FeTiTaO6 (space group P42nm) by r2SCAN+U → ρ_calc 6.44 g/cm³, energy relative to the most stable decomposition products 15 meV/atom
ScCuSi (space group Pnma, No. 62) by DFT-r2SCAN → ρ_calc 4.87 g/cm³, energy relative to the most stable decomposition products -42 meV/atom, atomisation energy per atom 4.89 eV atom⁻¹, electronic density of states at the Fermi level N(EF) 0.30 per eV per atom [measured: density 4.81 g/cm³ (TiNiSi type, X-ray density, X-ray diffraction)]
CdZn4S5 (space group P3m1, No. 156) by DFT-r2SCAN → ρ_calc 4.29 g/cm³, energy relative to the most stable decomposition products 23 meV/atom, atomisation energy per atom 3.10 eV atom⁻¹
ZrV3O9 (space group C2, No. 5) by r2SCAN+U → ρ_calc 3.64 g/cm³, energy relative to the most stable decomposition products 69 meV/atom
SrAuP (space group P63/mmc, No. 194) by DFT-r2SCAN → ρ_calc 7.54 g/cm³, energy relative to the most stable decomposition products -105 meV/atom, atomisation energy per atom 3.91 eV atom⁻¹, electronic density of states at the Fermi level N(EF) 0.04 per eV per atom
Y6As5Te (space group C2/m) by DFT-r2SCAN → ρ_calc 5.64 g/cm³, energy relative to the most stable decomposition products 1 meV/atom, atomisation energy per atom 5.25 eV atom⁻¹, electronic density of states at the Fermi level N(EF) 0.17 per eV per atom
SrCuSeF (space group P4/nmm) by DFT-r2SCAN → ρ_calc 5.70 g/cm³, energy relative to the most stable decomposition products -14 meV/atom, atomisation energy per atom 4.53 eV atom⁻¹
Hf2ZrC2 (space group R-3m) by DFT-r2SCAN → ρ_calc 10.32 g/cm³, energy relative to the most stable decomposition products 45 meV/atom, electronic density of states at the Fermi level N(EF) 0.50 per eV per atom
Li5Mn3Ti2O10 (space group P-1, No. 2) by r2SCAN+U → ρ_calc 4.01 g/cm³, energy relative to the most stable decomposition products 24 meV/atom
Hf5CuBi3 (space group P63/mcm, No. 193) by DFT-r2SCAN → ρ_calc 13.79 g/cm³, energy relative to the most stable decomposition products 16 meV/atom, atomisation energy per atom 4.98 eV atom⁻¹, electronic density of states at the Fermi level N(EF) 0.43 per eV per atom
α-MnAs (space group P63/mmc, No. 194) by DFT-r2SCAN → ρ_calc 6.21 g/cm³, energy relative to the most stable decomposition products -66 meV/atom, atomisation energy per atom 3.50 eV atom⁻¹, electronic density of states at the Fermi level N(EF) 0.40 per eV per atom [measured: density 6.2 g/cm³ (hexagonal, X-ray diffraction)]
In7Te (space group Cmmm) by vdW-DF-cx → ρ_calc 6.88 g/cm³, energy relative to the most stable decomposition products 69 meV/atom, electronic density of states at the Fermi level N(EF) 0.47 per eV per atom